DFT results

[GW (G0W0@r2SCAN)] Li3NbO4 (space group I-43m): calculated maximum gap around the Fermi energy = 6.281 eV, calculated energy gap between occupied and unoccupied states = 6.281 eV